We ran r²SCAN+rVV10 on the band of the C-C stretch of CH2 bonded to C and N (mixed with the Si-O stretch of OH bonded to Si; one mode per cell) at the reacting site after the step O-H* + SiMe3(NC4H8) → O-SiMe2(NC4H8)* + CH4 on a-SiO₂ surface at a coverage of 4.1 OH/nm² (1.5 nm² cell) (remark: not checked against measurements; one small patch, and a learned potential made the glass; the product may have lower forms) and found that its out-of-plane IR intensity per cell is 3.0 km/mol.
We ran HSE06 hybrid DFT on a complex of a gallium dopant on a hafnium site and a nitrogen dopant on an oxygen site in ordered Hf₀.₅Zr₀.₅O₂ (Pc) (polar orthorhombic phase, Hf and Zr in alternate (001) planes, charge -1, spin 1/2, on the O site with 2 Hf and 1 Zr at a mean 2.11 Å, about C1 symmetry, nucleus: Ga with 1 N at 1.95 Å and 5 O at 2.00 to 2.15 Å, part of the defect, 1.95 Å from the atom with the most spin) (remark: this charge is never the stable one; the isotropic part lacks core polarization) and found that its A_iso(⁶⁹Ga) is -170 MHz and its ⁶⁹Ga anisotropic hyperfine parameter b (A∥ = a + 2b) is 2.67 MHz.
When Nᵢ migration in cubic ZnS (path: the lowest for long-range travel, charge -1) is calculated with GGA-PBEsol (remark: not checked against measurements), the Em is 1.42 eV.
When chlorine atoms randomly occupying aluminum lattice sites in Al₃Ti (I4/mmm) (D022 structure, 6.2 per 100 lattice sites, or 8% of the Al sites) is calculated with GGA-PBEsol, the ρ_calc is 3.44 g/cm^3 and the volume change relative to the perfect crystal with the same number of lattice sites (uncertainty at least 0.5 percentage points) is 1.6 %.
When Cd_Ti at the unstable stacking fault along the 1/3[-12-10] slip path on (10-10) in Ti (P6₃/mmc) is calculated with r2SCAN meta-GGA (remark: this method probably overstates the magnetism), the magnetic moment of Cd at the site nearest the fault plane is 0.02 μB and the magnetic moment of Cd far from the fault is 0.00 μB.
When a surface Mo atom (bonded to 10 Mo, and to 2 C of the adsorbate; 0.1 Å above the adsorbate-free surface's top heavy atom; one of 2 alike) beside intact adsorbed Pt(MeCp)Me3 on clean (110) surface of molybdenum (coverage 0.89 per nm²) is calculated with r²SCAN ΔSCF on r²SCAN+rVV10 geometries (remark: its lab check passed, but had no case like this; partly dissociated, with a bond stretched by over 18%), the XPS chemical shift of Mo 3d5/2 from the substrate component is -0.15 eV, the ΔBE_initial(Mo 3d5/2) vs. substrate peak is -0.05 eV and the screening component of the substrate-referenced molybdenum 3d5/2 binding-energy shift is -0.10 eV.
We ran r²SCAN molecular dynamics on a recoiling O atom in HfO2 (monoclinic baddeleyite structure, axes a < b < c, β = 99°, bonded to 3 Hf, 192-atom cell at 0 K, kicked along [0.28 -0.91 -1], 45° from pointing at a bonded neighbour, on a line that passes 0.3 Å from the O atom 2.5 Å ahead) (remark: this method missed its lab check in oxides; the pseudopotentials are a few % off in the closest collision) and found that its displacement threshold Td for residual damage of any type is 37.4 eV and its minimum recoil energy to create a vacancy–interstitial pair of either the recoiling atom or another atom is 37.4 eV.
We ran DD-PBE0 on HSE06 geometries on a complex of a magnesium dopant on a silicon site and an oxygen dopant on a carbon site in 4H-SiC (4H polytype, charge +1, spin 1/2, on the hexagonal site of C and the quasi-cubic site of Si, about C1 symmetry, nucleus: C with 4 Si at 1.88 to 1.90 Å, 2.89 Å from the atom with the most spin, the higher in isotropic coupling's size of 2 such) and found that its ¹³C Fermi contact term a is 12.1 MHz, its ¹³C anisotropic hyperfine parameter b (A∥ = a + 2b) is 6.61 MHz and its integrated spin magnetization in the atom's Voronoi volume is 0.059 electrons.
We ran RPBE on diffusion of the pair of substitutional In and a vacancy on Al sites along the Σ3 (112)[1-10] symmetric tilt grain boundary in L12 Al3Sc (remark: not checked against measurements) and found that its E_segr vs the same defect in bulk Al₃Sc (<0 = bound) is -0.36 eV.
When OsSi (Pm-3m) is calculated with RPBE on rescaled r²SCAN geometries (remark: not checked against measurements), the bulk ballistic conductance per unit area along [010] at 300 K is 0.456 ×10¹⁵ S/m².
When the F-decorated V_O near the interface between SiO₂ and the polar Al₀.₂₅Ga₀.₇₅N surfaces (1.0 Å into the amorphous SiO2 from interface 1, the metal face, (0001), of Al0.25Ga0.75N against SiO2) is calculated with HSE06 hybrid DFT (remark: one site in one model; includes a wider rearrangement of the stack; not checked against measurements), the E_pass (vs. F₂ molecules, EF at Al₀.₂₅Ga₀.₇₅N midgap, exothermic if negative) is -5.63 eV and the passivation energy using HF, liberating 1/2 H₂, negative when exothermic, with EF at gap centre of Al₀.₂₅Ga₀.₇₅N is -2.72 eV.
When nitrogen on the oxygen site near the Al₂O₃/GaN(0001) interface (4.6 Å into the amorphous Al2O3 from interface 2, the N face, (000-1), of GaN against Al2O3, at a site bonded to 3 Al) is calculated with HSE06 hybrid DFT (remark: one site in one model), the net magnetic moment (spin only) in charge state 0 is 1 μB, the d_min of the N atom (bond to Al, q = 0) is 1.866 Å, the net atomic charge on the N atom from IAO population analysis, charge state 0 is -0.75 e and the largest atomic Hirshfeld spin population, on N, charge state 0 is 0.76 μB.